Relaxed structures from a DFT study of interstitial O near the interface of monoclinic HfO2(001) on amorphous SiO2

They can include metastable forms and reference structures, such as a clean host or a free molecule. Learned potentials proposed many of the starting structures, and made any amorphous part.

A periodic cell (Hf50O179Si39, charge +1, net moment 1 μB), relaxed in HSE06:
268
Lattice="11.4649 0 0 0.1224 11.5557 0 0 0 26.6217" pbc="T T T"
O 0.514 4.083 0.044
O 10.476 1.837 0.093
O 2.87 8.646 0.081
O 7.928 8.857 0.105
O 3.432 11.322 0.092
O 1.182 6.732 0.218
O 6.109 4.15 0.297
O 2.759 2.296 0.504
O 9.629 5.287 0.547
O 0.578 9.303 0.502
O 7.44 0.269 0.608
O 5.456 7.017 0.737
Hf 5.673 11.414 0.653
Hf 3.547 6.785 0.913
Hf 9.983 9.023 0.959
Hf 0.762 2.238 1.208
Hf 7.717 4.503 1.225
Hf 9.103 0.806 1.393
Hf 4.687 3.195 1.375
Hf 2.385 10.1 1.541
Hf 0.112 5.589 1.579
Hf 6.804 8.009 1.665
O 1.171 0.319 1.774
O 8.279 2.703 1.803
O 3.584 4.915 1.753
O 5.82 9.741 1.874
O 10.612 7.361 2
O 5.443 1.46 2.357
O 10.101 10.704 2.389
O 0.884 3.779 2.537
O 7.722 6.177 2.452
O 3.258 8.357 2.559
O 10.797 1.755 2.73
O 8.595 8.68 2.707
O 6.275 4.035 2.814
O 1.636 6.271 2.843
O 3.821 10.966 2.788
O 3.511 2.858 3.217
O 10.309 5.127 3.235
O 8.118 0.572 3.274
O 1.221 9.742 3.263
O 5.864 7.591 3.478
Hf 0.19 0.005 3.636
Hf 7.115 2.302 3.667
Hf 2.597 4.626 3.684
Hf 9.471 6.976 3.69
Hf 4.807 9.354 3.732
Hf 3.942 1.06 4.016
Hf 10.831 3.362 4.142
Hf 1.743 7.939 4.118
Hf 8.638 10.313 4.079
Hf 6.289 5.7 4.156
O 1.906 0.799 4.407
O 6.627 10.044 4.449
O 8.827 3.049 4.501
O 4.294 5.4 4.476
O 11.198 7.574 4.561
O 5.831 1.327 5.029
O 10.515 10.561 5.038
O 1.278 3.646 5.101
O 8.188 5.942 5.107
O 3.614 8.259 5.152
O 11.124 1.477 5.332
O 4.35 10.727 5.346
O 6.573 3.789 5.377
O 2.043 6.082 5.425
O 8.92 8.397 5.351
O 3.564 2.057 5.892
O 1.337 8.983 5.918
O 8.254 11.313 5.917
O 10.472 4.392 5.956
O 5.929 6.606 6.038
Hf 1.566 1.748 6.269
Hf 8.454 4.07 6.323
Hf 10.822 8.646 6.311
Hf 6.255 10.978 6.276
Hf 3.907 6.366 6.364
Hf 9.872 0.443 6.692
Hf 5.283 2.763 6.7
Hf 3.079 9.665 6.729
Hf 0.753 5.064 6.769
Hf 7.671 7.364 6.762
O 2.101 11.455 7.035
O 8.939 2.257 7.133
O 4.326 4.54 7.139
O 6.69 9.14 7.097
O 11.3 6.866 7.218
O 10.846 10.304 7.632
O 6.177 1.066 7.655
O 1.618 3.362 7.719
O 8.541 5.668 7.758
O 3.968 7.97 7.756
O 4.758 10.529 7.927
O 0.067 1.313 7.95
O 6.98 3.637 7.985
O 9.334 8.215 7.992
O 2.417 5.922 8.059
O 8.798 0.113 8.517
O 4.237 2.434 8.528
O 1.986 9.314 8.519
O 11.12 4.715 8.623
O 6.628 7.042 8.656
Hf 7.874 1.894 8.889
Hf 5.634 8.815 8.918
Hf 1.059 11.131 8.856
Hf 3.274 4.201 8.964
Hf 10.221 6.524 8.993
Hf 4.681 0.606 9.271
Hf 9.358 9.862 9.317
Hf 0.111 2.9 9.378
Hf 7.035 5.215 9.4
Hf 2.453 7.564 9.434
O 2.68 0.269 9.655
O 7.378 9.512 9.732
O 5.034 4.9 9.846
O 9.585 2.494 9.884
O 0.488 7.109 9.93
O 6.57 0.848 10.249
O 11.232 10.139 10.184
O 1.954 3.216 10.334
O 8.91 5.457 10.405
O 4.374 7.736 10.375
O 0.435 1.003 10.535
O 7.301 3.324 10.54
O 5.127 10.222 10.507
O 9.654 7.957 10.641
O 2.769 5.582 10.686
O 4.298 1.629 11.055
O 2.079 8.79 11.143
O 8.954 10.932 11.134
O 11.2 3.86 11.317
O 6.647 6.155 11.435
Hf 2.301 1.203 11.511
Hf 9.155 3.652 11.608
Hf 4.655 5.915 11.617
Hf 7.053 10.426 11.599
Hf 0.112 8.255 11.71
Hf 6.108 2.184 11.79
Hf 10.74 11.536 11.818
Hf 3.84 9.457 11.89
Hf 8.432 7.048 12.036
Hf 1.515 4.589 12.059
O 3.007 11.129 12.322
O 7.499 8.706 12.401
O 5.003 3.858 12.501
O 1.386 6.823 12.665
O 11.029 9.848 12.694
O 9.629 1.662 12.786
O 2.552 2.875 12.811
O 7.2 0.645 12.865
O 7.606 3.043 13.041
O 9.042 5.119 13.047
O 3.976 7.695 12.989
O 0.693 0.654 13.132
O 10.334 7.167 13.095
O 5.449 10.485 13.073
O 3.258 5.384 13.292
Si 3.992 3.084 13.539
O 4.789 1.583 13.581
Si 8.24 1.672 13.637
O 11.443 4.984 13.555
Si 2.702 6.881 13.615
Si 5.04 0.035 14.225
O 0.888 4.364 14.243
Si 9.877 5.959 14.19
O 1.599 9.809 14.272
Si 0.842 11.282 14.448
O 8.523 6.849 14.687
O 10.8 11.031 15.043
O 3.852 3.456 15.06
O 2.31 7.41 15.093
O 3.925 11.046 15.059
O 8.201 1.659 15.256
O 6.147 0.227 15.369
Si 1.624 8.806 15.56
O 1.529 0.41 15.695
O 10.337 5.362 15.652
O 8.985 9.204 15.802
O 11.543 8.667 16.003
Si 8.415 7.707 16.06
Si 10.425 9.86 16.101
Si 6.89 1.368 16.222
Si 2.913 11.136 16.298
O 5.992 2.718 16.403
Si 4.596 3.555 16.481
O 6.891 7.748 16.523
O 4.769 5.138 16.726
O 2.474 9.611 16.685
Si 10.369 5.826 17.22
O 9.249 6.997 17.262
O 3.552 2.964 17.548
O 3.436 0.333 17.552
O 0.361 6.429 17.55
O 10.445 10.501 17.56
O 7.218 0.772 17.682
O 4.65 7.675 17.672
Si 6.144 8.298 17.843
Si 4.313 6.105 17.947
O 6.386 9.882 17.851
O 2.766 5.942 18.293
Si 3.114 1.676 18.405
O 10.113 4.689 18.369
Si 7.085 11.072 18.703
O 1.548 1.679 18.761
Si 1.325 6.359 18.844
Si 10.147 10.656 19.129
O 5.204 5.587 19.184
O 6.707 7.734 19.261
O 8.535 10.698 19.332
O 10.764 0.44 19.619
O 1.394 7.776 19.587
O 4.041 1.688 19.706
Si 10.815 4.413 19.842
O 0.728 5.261 19.862
O 10.813 9.419 19.933
O 6.01 11.352 19.869
Si 0.471 1.488 19.963
O 11.167 2.881 20.133
Si 6.244 6.421 20.082
O 7.51 5.496 20.39
Si 0.794 8.947 20.497
O 1.885 10.154 20.478
Si 4.897 0.757 20.701
O 9.882 4.863 21.081
O 1.299 1.015 21.289
O 5.927 1.695 21.504
O 5.465 6.781 21.461
Si 2.288 11.229 21.637
O 3.895 11.521 21.592
Si 8.394 5.018 21.651
O 5.252 4.165 21.966
O 0.607 8.479 22.039
O 7.781 3.6 22.205
Si 6.282 2.986 22.382
Si 5.035 5.663 22.548
O 8.325 6.186 22.789
O 3.537 5.789 23.069
O 1.79 10.575 23.054
Si 0.783 9.32 23.407
O 5.986 5.808 23.849
O 6.04 2.461 23.903
O 10.813 9.821 23.932
Si 7.364 6.589 24.043
O 10.118 0.694 24.319
O 1.669 4.714 24.349
O 7.076 8.149 24.281
O 11.235 2.974 24.406
Si 3.193 5.168 24.533
O 8.296 10.373 24.465
O 3.507 1.414 24.579
O 1.329 8.372 24.594
O 10.653 5.473 24.764
Si 9.816 10.75 24.779
Si 4.778 2.421 24.886
O 4.096 3.871 24.911
Si 0.305 4.355 25.057
Si 11.078 1.605 25.196
Si 7.27 9.415 25.284
O 8.09 6.017 25.385
O 1.109 1.067 25.676
O 3.446 6.215 25.679
O 5.946 10.217 25.693
Si 9.653 6.196 25.796
Si 2.744 1.088 25.973
O 10.118 7.702 26.012
Si 1.373 8.207 26.19
O 5.179 1.825 26.361
O 9.967 10.755 26.399

A periodic cell (Hf50O179Si39, charge +1, net moment 1 μB), relaxed in HSE06:
268
Lattice="11.4649 0 0 0.1224 11.5557 0 0 0 26.6217" pbc="T T T"
O 0.512 4.081 0.04
O 10.474 1.835 0.09
O 2.869 8.644 0.078
O 7.926 8.855 0.102
O 3.431 11.321 0.088
O 1.18 6.73 0.215
O 6.107 4.149 0.293
O 2.757 2.295 0.5
O 9.628 5.286 0.544
O 0.576 9.301 0.498
O 7.439 0.267 0.605
Hf 5.671 11.412 0.65
O 5.454 7.015 0.735
Hf 3.545 6.783 0.91
Hf 9.981 9.021 0.955
Hf 0.76 2.236 1.205
Hf 7.715 4.501 1.221
Hf 9.101 0.805 1.39
Hf 4.685 3.193 1.372
Hf 2.383 10.098 1.538
Hf 0.11 5.587 1.576
O 3.583 4.913 1.75
Hf 6.802 8.007 1.661
O 1.169 0.317 1.77
O 8.277 2.701 1.799
O 5.818 9.739 1.87
O 10.611 7.359 1.996
O 5.442 1.458 2.354
O 7.72 6.175 2.449
O 10.1 10.703 2.386
O 0.883 3.777 2.534
O 3.257 8.355 2.555
O 10.795 1.754 2.727
O 8.594 8.679 2.704
O 6.273 4.033 2.81
O 1.635 6.27 2.839
O 3.82 10.965 2.785
O 3.51 2.857 3.214
O 10.308 5.126 3.232
O 8.117 0.571 3.271
O 1.219 9.74 3.26
O 5.863 7.59 3.475
Hf 0.188 0.004 3.632
Hf 7.113 2.301 3.663
Hf 2.595 4.624 3.68
Hf 9.469 6.975 3.686
Hf 4.805 9.353 3.729
Hf 3.94 1.059 4.013
Hf 10.83 3.361 4.138
Hf 1.741 7.937 4.114
Hf 8.636 10.312 4.076
Hf 6.287 5.699 4.152
O 1.905 0.798 4.404
O 6.625 10.043 4.445
O 8.826 3.048 4.497
O 4.293 5.399 4.472
O 11.197 7.573 4.557
O 5.83 1.326 5.025
O 10.514 10.559 5.034
O 1.276 3.645 5.098
O 8.186 5.94 5.104
O 3.612 8.258 5.149
O 11.122 1.476 5.328
O 8.918 8.396 5.347
O 4.348 10.726 5.343
O 6.571 3.788 5.374
O 2.041 6.08 5.422
O 3.562 2.055 5.889
O 1.335 8.982 5.914
O 8.252 11.312 5.914
O 10.471 4.39 5.952
O 5.927 6.604 6.034
Hf 1.564 1.747 6.265
Hf 8.452 4.069 6.319
Hf 10.82 8.645 6.307
Hf 6.253 10.976 6.273
Hf 3.905 6.364 6.36
Hf 9.87 0.442 6.688
Hf 5.281 2.761 6.697
Hf 3.078 9.664 6.726
Hf 0.751 5.063 6.766
Hf 7.67 7.363 6.759
O 2.099 11.454 7.032
O 8.937 2.255 7.13
O 4.324 4.539 7.136
O 6.688 9.139 7.094
O 11.297 6.865 7.215
O 10.844 10.303 7.629
O 6.175 1.065 7.651
O 1.616 3.361 7.716
O 8.54 5.667 7.755
O 3.966 7.969 7.753
O 0.065 1.312 7.947
O 4.756 10.528 7.924
O 6.978 3.635 7.982
O 9.332 8.214 7.988
O 2.415 5.921 8.056
O 8.796 0.112 8.514
O 4.235 2.433 8.525
O 1.984 9.313 8.515
O 11.118 4.713 8.62
O 6.627 7.041 8.654
Hf 7.872 1.893 8.886
Hf 5.632 8.814 8.915
Hf 1.057 11.129 8.853
Hf 3.272 4.2 8.96
Hf 10.219 6.523 8.989
Hf 4.679 0.604 9.268
Hf 9.356 9.861 9.313
Hf 0.109 2.898 9.374
Hf 7.033 5.213 9.397
Hf 2.451 7.563 9.431
O 2.678 0.267 9.652
O 7.376 9.511 9.729
O 5.032 4.899 9.842
O 9.583 2.493 9.881
O 0.485 7.109 9.926
O 6.568 0.847 10.246
O 11.23 10.137 10.181
O 1.951 3.215 10.331
O 8.908 5.456 10.402
O 4.372 7.735 10.372
O 0.432 1.002 10.532
O 7.299 3.323 10.537
O 5.125 10.22 10.504
O 9.652 7.956 10.638
O 2.767 5.581 10.682
O 4.296 1.627 11.052
O 2.077 8.789 11.14
O 8.952 10.931 11.131
O 11.198 3.859 11.315
O 6.644 6.153 11.432
Hf 2.299 1.202 11.508
Hf 9.153 3.651 11.606
Hf 4.653 5.913 11.614
Hf 7.051 10.425 11.596
Hf 0.109 8.255 11.707
Hf 6.106 2.183 11.787
Hf 10.738 11.535 11.815
Hf 3.837 9.456 11.887
Hf 8.43 7.047 12.033
Hf 1.513 4.588 12.055
O 3.005 11.127 12.319
O 7.497 8.705 12.398
O 5.001 3.857 12.499
O 1.383 6.821 12.661
O 11.027 9.847 12.691
O 9.626 1.66 12.784
O 2.55 2.873 12.808
O 7.198 0.644 12.862
O 7.604 3.042 13.039
O 9.04 5.118 13.045
O 3.973 7.694 12.986
O 0.69 0.652 13.13
O 10.332 7.166 13.091
O 5.446 10.484 13.07
O 3.254 5.383 13.288
Si 3.99 3.083 13.536
O 4.786 1.581 13.579
Si 8.238 1.671 13.634
O 11.442 4.984 13.553
Si 2.698 6.879 13.611
Si 5.037 0.033 14.222
O 0.885 4.362 14.239
Si 9.875 5.958 14.188
O 1.596 9.806 14.269
Si 0.84 11.279 14.446
O 8.522 6.848 14.686
O 10.797 11.029 15.04
O 3.849 3.456 15.057
O 2.305 7.406 15.089
O 3.922 11.044 15.056
O 8.198 1.657 15.253
O 6.144 0.224 15.366
O 10.337 5.363 15.65
Si 1.621 8.803 15.557
O 1.526 0.407 15.693
O 8.982 9.203 15.801
O 11.54 8.666 16.002
Si 8.413 7.706 16.058
Si 10.422 9.859 16.1
Si 6.888 1.365 16.22
Si 2.911 11.133 16.296
O 5.988 2.714 16.401
Si 4.593 3.553 16.479
O 6.889 7.745 16.521
O 4.768 5.135 16.726
O 2.472 9.607 16.682
Si 10.368 5.825 17.218
O 9.248 6.996 17.261
O 3.548 2.961 17.544
O 0.359 6.429 17.549
O 3.433 0.329 17.55
O 10.441 10.501 17.558
O 7.216 0.769 17.68
O 4.648 7.672 17.671
Si 6.142 8.296 17.841
O 6.384 9.88 17.849
Si 4.311 6.102 17.946
O 2.764 5.939 18.292
Si 3.111 1.673 18.402
O 10.112 4.688 18.368
Si 7.083 11.07 18.701
O 1.545 1.676 18.76
Si 1.323 6.358 18.843
Si 10.145 10.655 19.128
O 5.202 5.586 19.184
O 6.706 7.732 19.259
O 8.533 10.696 19.331
O 10.761 0.438 19.618
O 1.394 7.775 19.586
O 4.039 1.687 19.703
Si 10.813 4.412 19.841
O 0.726 5.259 19.861
O 10.812 9.416 19.929
O 6.008 11.35 19.867
Si 0.469 1.487 19.962
O 11.165 2.88 20.131
Si 6.243 6.42 20.081
O 7.51 5.495 20.388
Si 0.793 8.946 20.495
O 1.883 10.153 20.476
Si 4.895 0.756 20.698
O 9.881 4.862 21.079
O 1.297 1.014 21.288
O 5.925 1.694 21.501
O 5.465 6.78 21.461
Si 8.393 5.016 21.65
Si 2.287 11.228 21.635
O 3.894 11.52 21.59
O 5.25 4.164 21.964
O 0.605 8.478 22.036
O 7.779 3.598 22.202
Si 6.28 2.985 22.379
Si 5.034 5.662 22.546
O 8.323 6.184 22.788
O 3.535 5.788 23.067
O 1.788 10.573 23.052
Si 0.782 9.318 23.405
O 5.984 5.805 23.847
O 6.038 2.46 23.9
O 10.811 9.82 23.929
Si 7.362 6.587 24.041
O 10.116 0.693 24.316
O 1.667 4.713 24.345
O 7.074 8.148 24.279
O 11.234 2.973 24.402
Si 3.191 5.167 24.529
O 8.294 10.371 24.462
O 3.506 1.412 24.576
O 1.327 8.37 24.591
O 10.651 5.471 24.761
Si 9.815 10.749 24.776
Si 4.776 2.419 24.883
O 4.093 3.869 24.907
Si 0.303 4.354 25.053
Si 11.076 1.603 25.193
Si 7.268 9.414 25.281
O 8.088 6.015 25.383
O 1.107 1.065 25.672
O 3.444 6.213 25.677
O 5.945 10.216 25.69
Si 9.652 6.195 25.793
Si 2.742 1.086 25.97
O 10.116 7.701 26.009
Si 1.371 8.206 26.187
O 5.177 1.823 26.358
O 9.965 10.754 26.395

A periodic cell (Hf50O179Si39), relaxed in HSE06:
268
Lattice="11.4649 0 0 0.1224 11.5557 0 0 0 26.6217" pbc="T T T"
O 0.527 4.083 0.035
O 10.487 1.832 0.081
O 2.879 8.649 0.067
O 7.943 8.86 0.112
O 3.448 11.324 0.081
O 1.196 6.728 0.213
O 6.121 4.157 0.29
O 2.77 2.298 0.5
O 9.639 5.283 0.544
O 0.587 9.297 0.495
O 7.452 0.269 0.611
O 5.472 7.022 0.739
Hf 5.682 11.419 0.66
Hf 3.561 6.789 0.904
Hf 9.995 9.022 0.961
Hf 0.771 2.238 1.202
Hf 7.726 4.505 1.224
Hf 9.115 0.808 1.393
Hf 4.699 3.2 1.371
Hf 2.396 10.102 1.532
Hf 0.121 5.591 1.577
O 3.593 4.92 1.738
Hf 6.821 8.009 1.673
O 1.18 0.319 1.76
O 8.291 2.704 1.795
O 5.837 9.741 1.868
O 10.62 7.361 1.997
O 5.456 1.461 2.346
O 10.113 10.704 2.38
O 0.895 3.781 2.528
O 7.736 6.178 2.453
O 3.272 8.361 2.545
O 10.808 1.757 2.721
O 8.61 8.681 2.726
O 6.287 4.037 2.808
O 1.647 6.276 2.832
O 3.839 10.972 2.765
O 3.529 2.868 3.21
O 10.327 5.136 3.237
O 8.142 0.578 3.281
O 1.236 9.748 3.253
O 5.881 7.598 3.483
Hf 0.199 0.008 3.633
Hf 7.133 2.31 3.669
Hf 2.606 4.633 3.68
Hf 9.489 6.982 3.707
Hf 4.82 9.361 3.727
Hf 3.958 1.063 4.007
Hf 10.845 3.366 4.143
Hf 1.753 7.944 4.114
Hf 8.654 10.318 4.095
Hf 6.308 5.703 4.161
O 1.918 0.805 4.39
O 6.639 10.062 4.436
O 8.842 3.055 4.493
O 4.308 5.41 4.459
O 11.21 7.591 4.558
O 5.846 1.333 5.017
O 10.529 10.582 5.031
O 1.294 3.656 5.092
O 8.207 5.95 5.108
O 3.625 8.27 5.14
O 11.137 1.49 5.324
O 4.357 10.743 5.319
O 6.592 3.794 5.365
O 2.051 6.091 5.406
O 8.946 8.402 5.393
O 3.578 2.06 5.876
O 1.343 8.985 5.907
O 8.267 11.302 5.943
O 10.486 4.381 5.955
O 5.95 6.589 6.042
Hf 1.583 1.749 6.258
Hf 8.467 4.074 6.336
Hf 3.917 6.374 6.348
Hf 10.843 8.637 6.343
Hf 6.257 10.97 6.277
Hf 9.882 0.474 6.697
Hf 5.296 2.771 6.687
Hf 3.084 9.687 6.724
Hf 0.757 5.08 6.772
Hf 7.687 7.353 6.794
O 6.663 9.111 7.039
O 2.101 11.464 7.021
O 8.927 2.268 7.138
O 4.351 4.55 7.117
O 11.269 6.846 7.202
O 6.204 1.076 7.642
O 10.835 10.32 7.627
O 1.652 3.366 7.707
O 3.978 7.975 7.738
O 8.554 5.649 7.767
O 0.098 1.325 7.935
O 4.763 10.55 7.895
O 6.96 3.645 7.979
O 2.447 5.923 8.018
O 9.351 8.19 8.095
O 4.262 2.454 8.508
O 2.002 9.336 8.483
O 8.854 0.178 8.553
O 11.151 4.699 8.628
O 6.654 7.052 8.678
Hf 7.781 1.886 8.902
Hf 5.639 8.82 8.905
Hf 1.056 11.132 8.876
Hf 3.331 4.232 8.959
Hf 10.236 6.505 9.077
Hf 4.658 0.624 9.289
Hf 9.336 9.917 9.309
Hf 0.28 2.896 9.352
Hf 7.034 5.199 9.425
Hf 2.523 7.573 9.403
O 2.661 0.303 9.637
O 7.351 9.623 9.573
O 9.645 2.565 9.749
O 0.539 7.168 9.809
O 5.035 4.93 9.86
O 6.548 0.87 10.217
O 11.248 10.09 10.184
O 2.043 3.207 10.309
O 8.891 5.426 10.389
O 4.445 7.733 10.37
O 7.31 3.348 10.527
O 5.096 10.25 10.462
O 0.411 1.004 10.551
O 2.76 5.644 10.661
O 9.346 1.789 10.934
O 9.777 7.744 10.939
O 2.156 8.833 11.04
O 4.293 1.641 11.055
O 8.934 10.725 11.148
O 11.23 3.876 11.25
Hf 2.285 1.183 11.538
Hf 0.222 8.42 11.544
Hf 6.977 10.438 11.532
Hf 9.185 3.783 11.619
O 6.661 6.017 11.571
Hf 4.622 5.928 11.67
Hf 6.115 2.195 11.858
Hf 3.916 9.456 11.932
Hf 10.614 11.523 11.976
Hf 1.517 4.563 12.055
O 7.281 8.62 12.139
Hf 8.306 7.018 12.294
O 3.021 11.112 12.298
O 4.973 3.907 12.555
O 1.19 6.983 12.706
O 6.633 0.509 12.789
O 2.517 2.877 12.82
O 10.989 9.761 12.752
O 3.871 7.638 12.93
O 7.799 2.89 13.024
O 9.558 5.264 13.045
O 0.698 0.636 13.128
O 5.421 10.218 13.127
O 3.119 5.409 13.248
O 9.27 0.678 13.376
O 4.773 1.661 13.606
Si 3.955 3.087 13.571
Si 2.556 6.9 13.597
O 10.112 2.988 13.846
O 0.578 4.706 13.794
Si 5.4 0.078 14.042
Si 8.791 2.033 14.047
Si 10.524 4.53 14.193
O 8.402 7.193 14.28
O 1.696 9.829 14.264
Si 0.997 11.324 14.481
O 4.286 11.169 15.035
O 3.746 3.526 15.071
O 2.352 7.429 15.106
O 11.05 11.076 15.242
O 6.454 0.331 15.273
O 1.828 0.5 15.574
O 8.267 2.067 15.578
Si 1.791 8.875 15.589
O 9.207 9.185 15.744
O 10.298 4.766 15.76
Si 8.499 7.726 15.783
O 0.308 8.744 16.203
Si 10.585 9.864 16.2
Si 3.215 11.22 16.187
Si 6.904 1.486 16.279
O 5.853 2.725 16.441
Si 4.487 3.593 16.493
O 7.036 7.814 16.451
O 2.755 9.697 16.594
O 4.71 5.172 16.725
O 9.313 6.81 16.866
Si 10.356 5.62 17.132
O 0.359 6.236 17.424
O 3.582 0.416 17.525
O 3.438 3.048 17.587
O 4.763 7.703 17.611
O 10.401 10.46 17.668
O 7.138 0.855 17.752
Si 6.268 8.305 17.77
O 6.448 9.897 17.84
Si 4.323 6.174 17.931
O 2.774 6.12 18.313
Si 3.108 1.693 18.393
O 10.045 4.693 18.447
O 1.538 1.58 18.742
Si 7.04 11.119 18.715
Si 1.263 6.388 18.756
O 5.201 5.628 19.172
O 6.802 7.708 19.2
Si 10.077 10.714 19.209
O 1.157 7.841 19.435
O 8.473 10.789 19.407
O 10.697 0.516 19.643
O 3.994 1.735 19.731
O 0.72 5.32 19.841
Si 10.829 4.439 19.87
O 5.925 11.338 19.861
Si 0.47 1.49 19.96
Si 6.283 6.432 20.045
O 10.71 9.518 20.099
O 11.259 2.926 20.15
O 7.528 5.482 20.382
Si 0.713 8.957 20.489
O 1.85 10.125 20.468
Si 4.849 0.771 20.693
O 9.905 4.851 21.132
O 1.273 0.991 21.293
O 5.512 6.797 21.439
O 5.898 1.692 21.5
Si 2.261 11.204 21.62
O 3.861 11.517 21.587
Si 8.401 5.01 21.652
O 5.26 4.179 21.953
O 0.624 8.424 22.025
O 7.779 3.59 22.197
Si 6.276 2.986 22.365
Si 5.054 5.684 22.521
O 8.325 6.182 22.788
O 3.554 5.807 23.049
O 1.776 10.543 23.041
Si 0.779 9.282 23.388
O 5.986 5.823 23.839
O 6.043 2.469 23.892
O 10.807 9.789 23.912
Si 7.37 6.591 24.042
O 10.15 0.678 24.306
O 1.68 4.734 24.339
O 7.092 8.152 24.289
O 11.26 2.97 24.399
Si 3.209 5.185 24.514
O 8.306 10.378 24.467
O 3.516 1.422 24.573
O 1.326 8.35 24.587
O 10.658 5.465 24.76
Si 9.834 10.737 24.767
Si 4.785 2.43 24.878
O 4.101 3.881 24.895
Si 0.321 4.356 25.048
Si 11.096 1.599 25.187
Si 7.284 9.42 25.29
O 8.096 6.013 25.382
O 1.125 1.064 25.671
O 3.465 6.227 25.665
O 5.96 10.221 25.697
Si 9.66 6.191 25.793
Si 2.759 1.091 25.969
O 10.126 7.696 26.011
Si 1.382 8.203 26.183
O 5.188 1.833 26.353
O 9.986 10.745 26.387
